According to PBE+D3(BJ), ScNbS4 (I-4) has an electron effective mass m* of 1.52 m0.
At the PBEsol level, BaHf₂O₆Sr (Fm3̄m) shows an electron effective mass m* of 0.46 m0.
At the r2SCAN level, Pb₇S₆Se (C2/m) (+1% strain applied along the [001] axis) (remark: doubtful) shows an electron effective mass m* of 0.17 m0.
According to r2SCAN, GeO₈Zr₃ (Pmmm) has an electron effective mass m* of 1.00 m0.
According to revPBE, Sc₂SeTe₂ (R3m) has an electron effective mass m* of 0.48 m0.
According to PBE+D3(BJ), GaIn₃Se₃Te (Pm) (under biaxial strain of -2.25% in the (001) plane, other dimensions fixed) has an electron effective mass m* of 0.08 m0.
At the WC level, I₂InTl (P4/mmm) shows an electron effective mass m* of 0.27 m0.
According to r2SCAN+D3(BJ), AlB5N6 (P-62m) (remark: doubtful) has an electron effective mass m* of 0.77 m0.